DFT results

DFT-r2SCAN predicts that CrAu14Zn [Amm2] has a V_zz at the Cr nucleus of -1.72 ×10²¹ V/m², an EFG asymmetry (Cr) of 0.80, a Cr quadrupolar coupling constant C_Q (absolute value) of 6.23 MHz, a highest Cr NQR frequency of 3.43 MHz, a V_zz at the Zn nucleus of 1.12 ×10²¹ V/m² and an EFG asymmetry (Zn) of 0.96.
DFT-r2SCAN gives CuTb₃SiSe₇ [P6₃, #173] (remark: 4f levels left out) a linear pressure coefficient of E_g of -45.7 meV/GPa, a calculated slope of E_g versus the natural logarithm of volume of 2.79 eV, a calculated rate of change of the minimum vertical gap with the natural logarithm of volume of 2.22 eV and a bulk modulus −V(∂P/∂V) of 61.0 GPa.